Calculated properties

[GGA-PBEsol] tetragonal CaH2GeO4 (space group I-42d, no. 122), at p = 6 GPa (remark: doubtful): directional harmonic mean hole mass ⟨1/mh*⟩⁻¹ = 2.344 m_0